Calculated properties

1. uncovered (111) face of copper, surface Cu atom (bonded to 9 Cu, and to O of the adsorbate; 0.1 Å above the adsorbate-free surface's top heavy atom; one of 3 alike) beside the adsorbed product of the step H2O → OH* + H* (H2O dissociates at a bond to H), adsorbate coverage of 1.14 per nm²: r²SCAN ΔSCF on r²SCAN+rVV10 geometries (remark: the product may have lower forms) Cu 2p3/2 binding energy (referenced to the Fermi level, calibrated to one measured line) 932.38 eV, Cu 2p3/2 CLS relative to the substrate component -0.42 eV, initial-state contribution to the substrate-referenced copper 2p3/2 binding-energy shift -0.43 eV, Cu 2p3/2 core-level shift from the substrate line (final-state part only) 0.01 eV